compound, case, method, remark, ¹⁷O quadrupolar coupling constant C_Q [MHz], EFG tensor asymmetry
amorphous InGaZnO4 of low density (5.24 g/cm³), "O atom (bonded to 3 In and 1 Zn; 3.86 Å from the defect) at interstitial H (charge -1; as H on metal; nearest metals Zn at 1.6 Å, Zn at 2.6 Å, Ga at 2.7 Å, Zn at 3.1 Å and In at 3.1 Å)", r²SCAN, "such values missed their lab check; a learned potential made the glass; usually not the lowest form at this charge; the sign means little, as η is near 1", 2.53, 0.97